Computed values

DFT-r2SCAN run on cubic SrPo (Fm3̄m, No. 225) finished: shear modulus = 20 GPa, Young's modulus = 49 GPa
DFT-r2SCAN run on BaAl4Se7 (Pc) finished: shear modulus = 16 GPa, Young's modulus = 40 GPa